DFT results

Compound & Space group & System & experiment & Functional & Conduction band minimum below the vacuum level [eV] \\
\hline
beta-I$_{2}$Pt(010) & - & slab thickness = 12.8 Å & - & PBEsol & 5.1 \\
zinc-blende InP(110) & F-43m & slab thickness = 12.6 Å & electron affinity 4.38 eV (single crystal, (110) face, photoelectric threshold minus gap) & PBE+D3 & 4.2 \\
SSb$_{4}$Se$_{5}$ & - & two-dimensional (2D) nanosheet & - & PBEsol & 4.9 \\
AlLi$_{4}$O$_{6}$Ta(010) & Amm2 & slab thickness = 5.2 Å & - & PBE0@PBE & 0.9 \\
AsIn & - & (110)-cut slab, roughly 13 angstroms thick & - & HSE06@PBE & 4.3 \\
zinc-blende GaAs & F-43m & (110) surface, 14.2 Å film & electron affinity 4.07 eV (single crystal, (110) face, photoelectric threshold minus gap) & HSE06@PBE & 3.9 \\
F$_{4}$InTi(110) & P-43m & slab thickness = 7.2 Å & - & r²SCAN & 2.9 \\
KLaHf2O6 & I-42m & (100) surface, 8.5 Å film & - & r2SCAN+D3(BJ) & 2.0 \\
Cs$_{2}$F$_{6}$Si(110) & Fm-3m & slab thickness = 9.4 Å & - & PBE & 0.8 \\
θ-Al$_{2}$O$_{3}$(100) & - & slab thickness = 5.8 Å & Al2O3 (phase not stated): electron affinity 1.35 eV & HSE06+D3(BJ) & 2.4 \\
HfSSe & P3m1 & two-dimensional (2D) nanosheet, 4L & - & PBE+rVV10L & 5.1 \\
wurtzite AlAs & P63mc & (10-10) surface, 17.4 Å film & AlAs (F-43m): electron affinity 3.56 eV & HSE06@PBE & 3.5 \\
double perovskite O$_{6}$Sr$_{2}$WZn(010) & P2$_{1}$/c & slab thickness = 8.5 Å & - & PBE & 3.5 \\
rock-salt PbSe(001) & Fm-3m & slab thickness = 18.5 Å & PbSe (Fm-3m): electron affinity 4.2 eV & PBEsol & 3.8 \\
O$_{4}$SiZr & - & (001)-cut slab, roughly 13 angstroms thick & - & PBE & 3.5 \\
PbSnTe$_{2}$(11-20) & R-3m & slab thickness = 9.0 Å & - & r²SCAN & 3.8 \\
wurtzite InSb(11-20) & P6$_{3}$mc & slab thickness = 7.0 Å & InSb (cubic, F-43m): electron affinity 4.59 eV & PBE & 4.2 \\
GaSb(001) & Pa-3 & slab thickness = 7.5 Å & GaSb (F-43m): electron affinity 4.06 eV (approximate value) & PBE & 4.0 \\
As$_{2}$BaZn$_{2}$ & - & (101)-cut slab, around 12 Å in thickness, indices relative to the ordered structure's axes & - & PBEsol & 4.1 \\
ZrNBr & R-3m & sheet, 1 layer & - & PBE+D3(BJ) & 4.6 \\
H2ZnO2 & P-3m1 & sheet, 4 layers & - & r2SCAN+D3(BJ) & 0.9 \\
Cd$_{2}$Mg$_{3}$O$_{5}$(010) & Immm & slab thickness = 6.7 Å & - & PBEsol & 3.5 \\
BiNaSeTe(11-20) & R3m & slab thickness = 4.4 Å & - & PBE & 3.1 \\
c-Si(001) & - & H-terminated 5.5 Å slab & - & HSEsol & 3.2 \\